* InGa2N3 (Imm2), at 7.5 GPa: LDA volume 11.8 Å3/atom